First-principles data

monoclinic HfO2 (P21/c), complex of O-site C and O-site S, charge -2, on the O site with 4 Hf at 2.14 to 2.25 Å and the O site with 3 Hf at 2.04 to 2.14 Å, atom: Hf with 1 C at 2.09 Å, 5 O at 2.12 to 2.27 Å and 1 S at 2.39 Å, 2.1 Å from the defect
functional: PBEsol ΔSCF on r²SCAN geometries
remark: such values missed their lab check, which had only other elements; the frozen core may make Hf's shifts 10 to 20% too large
Hf 4f core-level shift relative to the perfect crystal: -1.57 eV

Pt(111)/wz-Al0.67Sc0.33N(0001)/Pt(111) heterostructure under short-circuit conditions, 8 cation planes thick, ordered alloy with zigzag chains of the rarer cation, fcc Pt strained to fit the film, abrupt single-domain model, with 1/3 N added for each outermost cation at its top interface, polarized away from the top interface, planes counted from the interface that the polarization points away from
functional: r²SCAN+rVV10
remark: not checked against measurements
cation ⟨q_Bader⟩ in cation layer 7: 2.23 e
cation ⟨q_Bader⟩ in cation layer 8: 2.19 e

polycrystalline MnP-type NiSi interconnect line with no liner, aspect ratio 2, 295 K, diffuse walls, grain length = line width
functional: r²SCAN + a Boltzmann-Landauer line model
remark: not checked against measurements; some of the line model's inputs missed their lab checks; the comparison may favor copper; the grain boundaries' resistance may not be converged; the grain boundaries' resistance may depend on the cell
R_line/R_Cu (1 nm liner) in a 10 nm wide trench: 3.15
R_line/R_Cu (1 nm liner) in a 20 nm wide trench: 4.05
R_line/R_Cu (1 nm liner) in a 50 nm wide trench: 4.80

amorphous InGaZnO4 quenched at 3 K/ps, In atom (bonded to 5 O; 3.33 Å from the defect) at an O vacancy (charge 0; the missing O was bonded to 1 In and 2 Ga; nearest metals Ga at 1.7 Å, In at 1.9 Å, Ga at 2.4 Å, In at 3.3 Å and Ga at 3.4 Å)
functional: r²SCAN
remark: not checked against measurements; a learned potential made the glass; with the core hole its sign may differ
In 1s XPS binding energy shift (initial-state approximation) referenced to the mean of all In sites in the defect-free film: 0.13 eV
In 1s BE shift (initial state only, same atom, defective minus pristine): -0.15 eV